DFT results

Cd₂Cu₄S₃Se₃ [P3m1, #156] was studied in PET-MAD-S 1.6 (machine-learned potential) (remark: without LO-TO splitting), where its highest Γ-point phonon frequency equals 313 cm-1.